* Y2ScAlO6 (P21/c, monoclinic): PBEsol compression modulus 192 GPa
* SrCu2Se2 (P-3m1, trigonal), (11-20) facet, thickness t = 8.2 Å: HSE06 calculated direct gap Eg,dir 1.866 eV
* AlB2-type ScB2, gallium substitutional on scandium (Ga(Sc)), dopant: Ga, 12.5%: r2SCAN density of states N(E) averaged over approximately EF ± 0.4 eV 0.275 states/eV per atom
* RbKNaSb (F-43m, cubic), (110) facet, thickness t = 11.5 Å: HSE06 average nearest-neighbor distance 3.306 Å, separation of the film's two opposite outermost atomic planes 9.919 Å, shortest interatomic contact 3.181 Å
* K3Au3As2 (R-3m, rhombohedral), lead substitutional on gold (Pb(Au)), 1 out of 12: PBEsol (remark: doubtful) M_tot per cell 0.333 μ_B, maximum site-projected spin moment 0.084 μ_B
* Ti2Ta2AlC3 (P3m1, trigonal): r2SCAN E_f -0.85 eV/atom
* SrWO4 (C2/c, monoclinic), potassium substitutional on strontium (K(Sr)), 1 out of 4: r2SCAN ΔE_sub 5.93 eV
* ordered Sn0.4Ge0.6S0.4Se0.6 (Cm, monoclinic): HSE06 calculated largest gap near EF 0.364 eV, calculated energy of the lowest unoccupied state relative to the highest occupied state 0.364 eV
* ordered TiMnRhGa0.5Al0.5 (P-4m2, tetragonal), neutral gallium-site vacancy (V(Ga)), 32-atom host supercell, chemical potentials taken from the elemental phases: PBEsol defect formation enthalpy ΔHf 3.45 eV
* Sc2FeCo3 (R-3m, rhombohedral), hafnium substitutional on scandium (Hf(Sc)), 1 out of 8: r2SCAN+rVV10 ΔE_sub 0.02 eV
* Sc5Rh6Ga (Immm, orthorhombic), neutral scandium-site vacancy (V(Sc)) (site 3 of 3), cell size N_atoms = 24: vdW-DF3-opt1 density of states N(E) averaged over approximately EF ± 0.4 eV 0.351 states/eV per atom
* Ag2HgSiOTe3 (Cm): PBEsol mean atomic volume 27.4 Å^3/atom
* BaCu2Se2 (P-3m1, trigonal), (11-20) facet, thickness t = 8.3 Å: r2SCAN surface energy γ 0.31 J m⁻²
* PtCu2, slab cut parallel to the (001) plane, ~11 Å thick, outermost Cu replaced by Ag: PBEsol work function 5.17 eV
* RhCo5Pt2 (I4/mmm, tetragonal), neutral cobalt-site vacancy (V(Co)) (next to 6 Co, 4 Pt and 2 Rh), cell size N_atoms = 32: PBEsol density of states N(E) averaged over approximately EF ± 0.4 eV 1.282 states/eV per atom, spin polarization near the Fermi level -42.10 %, M_tot per cell 37.93 μ_B, maximum site-projected spin moment 1.913 μ_B
* Ba3In2As4 (C2/m, monoclinic): PBEsol lowest ω_opt(Γ) (< 0 if imaginary) 42.79 cm⁻¹
* Nb4SiBi2, slab cut parallel to the (100) plane, about 10 Å thick, orientation given in the ordered crystal's axes, with tantalum in place of the outermost niobium: PBEsol work function 4.41 eV
* TiZnIn2 (P4/mmm, tetragonal): PBEsol C33 166.9 GPa, C44 56.78 GPa, Poisson's ratio (Hill) 0.253
* ordered MgPbTe0.75S0.25Se (P1, triclinic): PBEsol calculated bandgap 0.54 eV
* Cd4Hg3Se3Te4 (Cm, monoclinic), neutral selenium-site vacancy (V(Se)) (site 2 of 3), cell size N_atoms = 42: r2SCAN average outward displacement of the defect's nearest neighbors -0.069 Å, maximum host-atom displacement 1.801 Å
* V3C2 (R-3c), (0001) surface, 4.6 Å film: r2SCAN work function 5.30 eV
* W2Co (I4/mcm), (101) surface, 9.2 Å film: AM05 density of states N(E) averaged over approximately EF ± 0.2 eV 1.035 states/eV per atom
* Cs3RbBa4As2Sb2 (I4mm): HSE06 mean atomic volume 49.3 Å^3/atom
* CoTeMoO6 (P21212, orthorhombic), two-dimensional structure, 1L: HISS (remark: not the ground state) electron effective mass m* 0.94 mₑ